Computed values

Formula, System, Theory, Remark, Result
aqueous oxidation of the Si-Si bond of SiH3-SiH3 (a cluster model of silicon) by H2O2 with F⁻, "3 further explicit waters, etchant at 1 mol/L, its parts already together, an alternative to the lowest path found, multistep oxidation", r²SCAN-D4/SMD//B3LYP-D4, this method missed its lab check, largest free energy barrier at 25 °C measured from the reactants or any preceding minimum 62.5 kJ mol⁻¹
NH3-promoted aqueous-phase hydrolysis of the Ga-As linkage in the Ga(OH)2(H2O)-AsH2 cluster representing GaAs, "hydrolytic pathway, 1 M etchant, 3 added explicit waters", ωB97M-V/SMD//B3LYP-D4, "this method missed its lab check; the metal has fewer neighbors than in many solids, so may react far more easily than its film; the metal may hold too few waters; ωB97M-V's barriers on metals are below measured ones", "ΔG‡(25 °C, largest rise from reactants or any earlier minimum, incl. off-path) 90.2 kJ mol⁻¹; log10 of the Eyring rate constant per bond (s⁻¹) at 25 °C and 1 M etchant -3.0"
"Si-O scission by HF2⁻ (aqueous, HSQ cluster model SiH(OH)2-OSiH3)", "3 added explicit waters, c(etchant) = 1 mol/L, along the associative path", ωB97M-V/C-PCM//B3LYP-D4, this method missed its lab check, largest free energy barrier at 25 °C measured from the reactants or any preceding minimum 40.4 kJ mol⁻¹; log10 of the Eyring rate constant per bond (s⁻¹) at 25 °C and 1 M etchant 5.7
silicon–hydrogen bond cleavage by the HF2⁻ ion in water for silicon modeled as a Si(SiH3)F2-H cluster, "3 added explicit waters, c(etchant) = 1 mol/L, along the associative path", LC-ωPBE-D3(BJ)/SMD//B3LYP-D4, this method missed its lab check, largest free energy barrier at 25 °C measured from the reactants or any preceding minimum 41.0 kJ mol⁻¹; log10 of the Eyring rate constant per bond (s⁻¹) at 25 °C and 1 M etchant 5.6
Si-O bond breaking by liquid water in a cluster model of HSQ (SiH(OH)2-OSiH3), "associative pathway in pure water, 3 extra explicit H2O", r²SCAN-D4/SMD//B3LYP-D4, this method missed its lab check, largest free energy barrier at 25 °C measured from the reactants or any preceding minimum 68.8 kJ mol⁻¹; log10 of the pseudo-first-order Eyring rate constant per bond in s⁻¹ at 25 °C in pure water 0.7
F⁻-induced Si–C bond scission in SiF3–CH3 (low-k SiCOH cluster model) in aqueous solution, "3 added explicit waters, c(etchant) = 1 mol/L, along the associative path", PBE0-D3(BJ)/SMD//B3LYP-D4, this method missed its lab check, "ΔG‡(25 °C, largest rise from reactants or any earlier minimum, incl. off-path) 125.4 kJ mol⁻¹; log10 of the Eyring rate constant per bond (s⁻¹) at 25 °C and 1 M etchant -9.2"
the aqueous cleavage of the Si-N bond of Si(OH)2F-NHSiH3 (a cluster model of silicon nitride) by water, "3 further explicit waters, in pure water, associative path", DLPNO-CCSD(T)/CBS//B3LYP-D4 plus ωB97M-V/SMD solvation, this method missed its lab check; ωB97M-V's Si-N barriers are far below those from measured etch rates, largest free energy barrier at 25 °C measured from the reactants or any preceding minimum 69.9 kJ mol⁻¹; log10 of the pseudo-first-order Eyring rate constant per bond in s⁻¹ at 25 °C in pure water 0.5
the aqueous cleavage of the Sc-O bond of Sc(OH)F(H2O)-OSc(OH)2(H2O) (a cluster model of Sc2O3) by H3PO4, "3 further explicit waters, etchant at 1 mol/L, a path on which the metal first binds the new group", r²SCAN-D4/SMD//B3LYP-D4, "this method missed its lab check; rough, as its top isn't a saddle; the metal has fewer neighbors than in many solids, so may react far more easily than its film; the metal may hold too few waters; ωB97M-V's barriers on metals are below measured ones; forms with a further bridge, which can be much lower, were left out", largest free energy barrier at 25 °C measured from the reactants or any preceding minimum 25.3 kJ mol⁻¹; log10 of the Eyring rate constant per bond (s⁻¹) at 25 °C and 1 M etchant 8.4
acid hydrolysis of the Si–N bond in the SiCN cluster model Si(OH)3-NHCH3 by aqueous H3O⁺, "3 added explicit waters, c(etchant) = 1 mol/L, along the associative path", PBE0-D3(BJ)/SMD//B3LYP-D4, this method missed its lab check; ωB97M-V's Si-N barriers are far below those from measured etch rates, largest free energy barrier at 25 °C measured from the reactants or any preceding minimum 38.5 kJ mol⁻¹; log10 of the Eyring rate constant per bond (s⁻¹) at 25 °C and 1 M etchant 6.1
aqueous cleavage of the Si-O bond of Si(CH2Cl)(OH)2-OSiH3 (a cluster model of a low-k film or a silane's monolayer) by OH⁻, "3 added explicit waters, c(etchant) = 1 mol/L, along the associative path", LC-ωPBE-D3(BJ)/SMD//B3LYP-D4, this method missed its lab check, largest free energy barrier at 25 °C measured from the reactants or any preceding minimum 56.8 kJ mol⁻¹; log10 of the Eyring rate constant per bond (s⁻¹) at 25 °C and 1 M etchant 2.8
Ge–Si bond cleavage in Ge(SiH3)F2-SiH3 (a cluster model of SiGe) by F⁻ in aqueous solution, "3 added explicit waters, c(etchant) = 1 mol/L, along the associative path", r²SCAN-D4/SMD//B3LYP-D4, "this method missed its lab check; B3LYP-D4 and ωB97M-V disagree, so the saddle may be misplaced; ωB97M-V's barriers for Ge and SiGe are far above those from measured etch rates", largest free energy barrier at 25 °C measured from the reactants or any preceding minimum 124.8 kJ mol⁻¹; log10 of the Eyring rate constant per bond (s⁻¹) at 25 °C and 1 M etchant -9.1
F⁻-induced Si–O bond scission in Si(OSiH3)(CH3)2–OSiH3 (low-k SiCOH cluster model) in aqueous solution, "direct mechanism with no adduct intermediate, 3 additional explicit waters, etchant concentration 1 mol/L", LC-ωPBE-D3(BJ)/SMD//B3LYP-D4, this method missed its lab check; a lower path may exist, largest free energy barrier at 25 °C measured from the reactants or any preceding minimum 127.7 kJ mol⁻¹; log10 of the Eyring rate constant per bond (s⁻¹) at 25 °C and 1 M etchant -9.6